Calculated properties

rhodium thermal ALD on Rh(111), metal precursor [RhCl(CO)2]2, co-reactant SiH4, doses: 10 Pa for 2 s then 100 Pa for 10 s, with 5 s purges | a mean-field microkinetic model on r2SCAN+rVV10//rev-vdW-DF2 (worse than guessing on published processes) (remark: this model missed its lab check; the model has no sink for the precursor's carbon, so any that stays limits growth; some by-products' volatility is assumed; the slab's lower magnetic state isn't used; no growth of Rh, with solid RhSi favoured; that may be false, as this functional puts deposition too far uphill) | net Rh growth per cycle (100 °C): 0.10 atoms/nm²